First-principles data

crystal  symmetry  case  theory  remark  electron affinity [eV]
LaAs2 (lanthanum diarsenide)  #14  (001) face, 20.3 Å slab  HISS+SOC  -  3.24
BaHfSe3  #63  (001) face, 5.2 Å slab  r2SCAN meta-GGA  -  3.29
YTaN2O  Pnma  (100) surface, 5.7 Å film  HSE06 hybrid DFT  -  2.12
BaMgH4  Cmcm  (110) surface, 7.9 Å film  r2SCAN meta-GGA  -  0.80
HgSbTeI  #8  (010) face, 4.2 Å slab  r2SCAN meta-GGA  -  3.47
BaZrN2  -  (100)-oriented film, roughly 10 Å in thickness, outermost Ba sites occupied by Ca  r2SCAN meta-GGA  -  1.52
Ga3PAs2  #20  (110) face, 15.9 Å slab  r2SCAN meta-GGA  -  4.00
Cs2ScAgF6  #225  (110) face, 6.3 Å slab  r²SCAN+rVV10  -  2.96
Na3Sr2CaSb2Bi  #38  (010) face, 13.9 Å slab  AM05  -  1.39
Ga5PAs3Sb  Imm2  (010) surface, 8.1 Å film  HSE03  -  3.81
Sn3S4Se2  #12  two-dimensional (2D) nanosheet, 2 ML  DFT-LDA  -  5.47
ordered Sr0.2Ca0.8O  #12  (010) face, 6.8 Å slab  HSE06 hybrid DFT  -  1.10
Cu2ZrS3  -  two-dimensional (2D) nanosheet  mTASK  -  3.98
BaWN3  #12  (010) face, 7.7 Å slab  r²SCAN+D3(BJ)+SOC  -  1.68
CaY2Se4  #74  (110) face, 14.5 Å slab  WC  -  3.77
BeHgS2  #33  (100) face, 16.0 Å slab  HSE06 hybrid DFT  -  3.89
Pb4SnSSe4  C2/m  (110) surface, 8.1 Å film  r2SCAN meta-GGA  -  3.56
Ba3Zn2P4  C2/m  (010) surface, 6.5 Å film  r²SCAN+D3(BJ)-ATM  doubtful: the cells may differ in a second way, such as a distortion that only some of them made, so their differences needn't come from the stated change  2.76
Cd3HgZnS5  #160  (11-20) face, 8.1 Å slab  r2SCAN meta-GGA  -  4.30
CsMgBi  #129  (100) face, 10.0 Å slab  TM  -  2.44
BeH2 (beryllium hydride)  #122  (110) face, 13.9 Å slab  r²SCAN+rVV10  -  3.41
BeZnS2  #8  (010) face, 9.0 Å slab  HISS  -  3.03
K2NiF6 (potassium hexafluoronickelate(IV))  #225  (110) face, 5.7 Å slab  PBEsol+U  -  5.95
ordered WS1.4Se0.6  -  Sb_S (site 3 of 7) in a sheet, substituted fraction x = 1/14  r2SCAN meta-GGA  -  5.39